## amorphous In-Ga-Zn oxide (In:Ga:Zn = 3:1:1), In atom (bonded to 6 O; 3.71 Å from the defect) (the lower in coupling of 2 such) at an O vacancy holding one H (charge -1; as H on metal; the missing O was bonded to 2 In, 1 Ga and 1 Zn; nearest metals Zn at 2.0 Å, Ga at 2.1 Å, In at 2.3 Å, In at 2.5 Å and In at 3.2 Å)
LAK on r2SCAN geometries results
remark: such values missed their lab check, which had only other elements; a learned potential made the glass; it may ionize in a larger cell; metals trap two of the electrons, and in HSE06 such forms are almost never as stable as charge +1
quadrupole coupling C_Q of ¹¹⁵In: -93 MHz

## amorphous In-Ga-Zn oxide (In:Ga:Zn = 3:1:2), In atom (bonded to 6 O; 3.97 Å from the defect) at interstitial H (charge -1; as H on metal; nearest metals In at 1.8 Å, Zn at 2.0 Å, Ga at 2.7 Å, In at 2.8 Å and Zn at 2.9 Å)
HSE06 on r2SCAN geometries results
remark: such values missed their lab check, which had only other elements; a learned potential made the glass; usually not the lowest form at this charge; includes a lasting rearrangement of the glass
quadrupole coupling C_Q of ¹¹⁵In: 186 MHz

## amorphous In-Ga-Zn-O (In:Ga:Zn = 10:1:1), In atom (with a share of the trapped electrons; neighbours O at 2.08, 2.11, 2.14 and 2.30 Å; nearest metal In at 2.86 Å; 1.54 Å from the defect) at an O vacancy (charge 0; the missing O was bonded to 4 In; nearest metals In at 1.5 Å, In at 1.9 Å, In at 2.4 Å, In at 2.6 Å and In at 3.7 Å)
LAK on r2SCAN geometries results
remark: such values missed their lab check, which had only other elements; a learned potential made the glass; includes a lasting rearrangement of the glass
quadrupole coupling C_Q of ¹¹⁵In: -101 MHz
field-gradient asymmetry η: 0.43

## amorphous In-Ga-Zn oxide (In:Ga:Zn = 3:2:1), In atom (bonded to 6 O; 1.88 Å from the defect) at an O vacancy (charge +2; the missing O was bonded to 1 In and 2 Ga; nearest metals In at 1.9 Å, Ga at 2.2 Å, Ga at 2.7 Å, Ga at 3.4 Å and Ga at 3.5 Å)
r²SCAN results
remark: such values missed their lab check, which had only other elements; a learned potential made the glass; includes a lasting rearrangement of the glass
quadrupole coupling C_Q of ¹¹⁵In: 188 MHz
field-gradient asymmetry η: 0.72

## amorphous In-Ga-Zn-O (In:Ga:Zn = 2:3:1), In atom (with a share of the trapped electrons; neighbours O at 2.09, 2.24, 2.32, 2.36 and 2.43 Å; nearest metal Ga at 2.66 Å; 1.85 Å from the defect) at an O vacancy (charge 0; the missing O was bonded to 2 In and 2 Ga; nearest metals Ga at 1.6 Å, In at 1.8 Å, In at 2.5 Å, Ga at 2.8 Å and Zn at 2.9 Å)
HSE06 on r2SCAN geometries results
remark: such values missed their lab check, which had only other elements; a learned potential made the glass
quadrupole coupling C_Q of ¹¹⁵In: -335 MHz
field-gradient asymmetry η: 0.50

## amorphous indium gallium oxide with an atomic In:Ga ratio of 3:1, In atom (bonded to 6 O at 2.10 to 2.33 Å), no defects, quench #7
r²SCAN results
remark: such values missed their lab check, which had only other elements; a learned potential made the glass
quadrupole coupling C_Q of ¹¹⁵In: 234 MHz
field-gradient asymmetry η: 0.33

## amorphous indium zinc oxide with an atomic In:Zn ratio of 1:2, In atom (bonded to 6 O; 2.60 Å from the defect) at interstitial H (charge +1; as a hydroxyl; nearest metals Zn at 2.4 Å, Zn at 2.5 Å, Zn at 2.5 Å, In at 2.6 Å and Zn at 2.6 Å)
HSE06 on r2SCAN geometries results
remark: such values missed their lab check, which had only other elements; a learned potential made the glass
quadrupole coupling C_Q of ¹¹⁵In: 185 MHz

## amorphous In-Ga-Zn-O (In:Ga:Zn = 4:1:1), In atom (bonded to 5 O and 1 H; to 6 O without the defect; 2.19 Å from the defect) at an O vacancy holding one H (charge +1; as H on metal; the missing O was bonded to 3 In; nearest metals In at 2.1 Å, In at 2.3 Å, In at 2.5 Å, In at 3.1 Å and In at 3.2 Å)
HSE06 on r2SCAN geometries results
remark: such values missed their lab check, which had only other elements; a learned potential made the glass
quadrupole coupling C_Q of ¹¹⁵In: -415 MHz

## amorphous indium zinc oxide with an atomic In:Zn ratio of 2:1, In atom (bonded to 5 O; to 6 O without the defect; 2.43 Å from the defect) at an O vacancy holding two H (charge 0; as two H on metals; the missing O was bonded to 4 In; nearest metals In at 1.9 Å, In at 2.1 Å, In at 2.4 Å, In at 2.6 Å and In at 3.4 Å)
HSE06 on r2SCAN geometries results
remark: such values missed their lab check, which had only other elements; a learned potential made the glass
quadrupole coupling C_Q of ¹¹⁵In: 272 MHz

## amorphous indium zinc oxide with an atomic In:Zn ratio of 5:1, In atom (bonded to 5 O; 2.91 Å from the defect) at interstitial H (charge -1; as a hydroxyl; nearest metals In at 2.5 Å, In at 2.6 Å, In at 2.6 Å, In at 2.8 Å and In at 2.9 Å)
HSE06 on r2SCAN geometries results
remark: such values missed their lab check, which had only other elements; a learned potential made the glass; it may ionize in a larger cell; metals trap two of the electrons, and in HSE06 such forms are almost never as stable as charge +1
quadrupole coupling C_Q of ¹¹⁵In: 207 MHz

## amorphous In-Zn oxide (In:Zn = 1:1), In atom (bonded to 5 O at 2.14 to 2.24 Å), defect-free, quenched sample 7
HSE06 on r2SCAN geometries results
remark: such values missed their lab check, which had only other elements; a learned potential made the glass
quadrupole coupling C_Q of ¹¹⁵In: 245 MHz

## In2O3 (amorphous), In atom (bonded to 6 O at 2.12 to 2.26 Å), no defects, quench #6
HSE06 on r2SCAN geometries results
remark: such values missed their lab check, which had only other elements; a learned potential made the glass
quadrupole coupling C_Q of ¹¹⁵In: 177 MHz

## amorphous In-Ga-Zn-O (In:Ga:Zn = 1:4:1), In atom (bonded to 4 O at 2.05 to 2.11 Å), no defects, quench #8
r²SCAN results
remark: such values missed their lab check, which had only other elements; a learned potential made the glass
quadrupole coupling C_Q of ¹¹⁵In: 221 MHz
field-gradient asymmetry η: 0.71

## amorphous indium zinc oxide with an atomic In:Zn ratio of 1:5, In atom (with a share of the trapped electrons; neighbours O at 2.09, 2.15, 2.22 and 2.27 Å; nearest metal Zn at 2.61 Å; 2.78 Å from the defect) at interstitial H (charge -1; as a hydroxyl; nearest metals Zn at 2.3 Å, Zn at 2.5 Å, Zn at 2.5 Å, Zn at 2.5 Å and In at 2.8 Å)
HSE06 on r2SCAN geometries results
remark: such values missed their lab check, which had only other elements; a learned potential made the glass; it may ionize in a larger cell; metals trap two of the electrons, and in HSE06 such forms are almost never as stable as charge +1; includes a lasting rearrangement of the glass; the sign means little, as η is near 1
quadrupole coupling C_Q of ¹¹⁵In: -157 MHz
field-gradient asymmetry η: 0.76

## amorphous indium gallium oxide with an atomic In:Ga ratio of 2:1, In atom (neighbours O at 2.08, 2.14, 2.17, 2.17, 2.24 and 2.29 Å; nearest metal Ga at 3.23 Å; 2.13 Å from the defect) at an O vacancy (charge +2; the missing O was bonded to 3 In; nearest metals In at 1.8 Å, In at 2.1 Å, In at 2.5 Å, In at 3.3 Å and Ga at 3.3 Å)
r²SCAN results
remark: such values missed their lab check, which had only other elements; a learned potential made the glass; includes a lasting rearrangement of the glass
quadrupole coupling C_Q of ¹¹⁵In: -177 MHz
field-gradient asymmetry η: 0.27

## amorphous In-Ga oxide (In:Ga = 1:1), In atom (bonded to 6 O at 2.10 to 2.55 Å), defect-free, quenched sample 5
HSE06 on r2SCAN geometries results
remark: such values missed their lab check, which had only other elements; a learned potential made the glass
quadrupole coupling C_Q of ¹¹⁵In: 280 MHz

## amorphous In-Ga-Zn oxide (In:Ga:Zn = 2:1:3), In atom (bonded to 6 O; 3.95 Å from the defect) at interstitial H (charge -1; as a hydroxyl; nearest metals Zn at 2.6 Å, Zn at 2.6 Å, In at 2.6 Å, In at 2.8 Å and In at 2.8 Å)
r²SCAN results
remark: such values missed their lab check, which had only other elements; a learned potential made the glass; it may ionize in a larger cell; metals trap two of the electrons, and in HSE06 such forms are almost never as stable as charge +1; includes a lasting rearrangement of the glass
quadrupole coupling C_Q of ¹¹⁵In: 195 MHz
field-gradient asymmetry η: 0.48

## amorphous indium gallium oxide with an atomic In:Ga ratio of 1:2, In atom (bonded to 5 O at 2.11 to 2.31 Å), no defects, quench #6
r²SCAN results
remark: such values missed their lab check, which had only other elements; a learned potential made the glass
quadrupole coupling C_Q of ¹¹⁵In: 336 MHz
field-gradient asymmetry η: 0.73

## amorphous indium zinc oxide with an atomic In:Zn ratio of 1:3, In atom (bonded to 6 O; 3.52 Å from the defect) at an O vacancy (charge 0; the missing O was bonded to 2 In and 1 Zn; nearest metals Zn at 1.2 Å, In at 1.9 Å, In at 2.1 Å, Zn at 3.2 Å and Zn at 3.4 Å)
LAK on r2SCAN geometries results
remark: such values missed their lab check, which had only other elements; a learned potential made the glass; the sign means little, as η is near 1
quadrupole coupling C_Q of ¹¹⁵In: 76 MHz

## amorphous In-Ga-Zn oxide (In:Ga:Zn = 4:2:3), In atom (with a share of the trapped electrons; neighbours O at 2.09, 2.10 and 2.15 Å; nearest metal In at 2.88 Å; 1.86 Å from the defect) at an O vacancy with one H 2.8 Å away (charge -1; as H on metal; the missing O was bonded to 3 In; the metals nearest to the vacant site are In at 1.9 Å, In at 2.0 Å, In at 2.5 Å, In at 3.1 Å and In at 3.2 Å)
r²SCAN results
remark: such values missed their lab check, which had only other elements; a learned potential made the glass; metals trap two of the electrons, and in HSE06 such forms are almost never as stable as charge +1
quadrupole coupling C_Q of ¹¹⁵In: -188 MHz
field-gradient asymmetry η: 0.66